Xe (Im-3m); CHGNet 0.3.0+D3(BJ) (machine-learned potential); cell volume per atom: 70.2 Å³/atom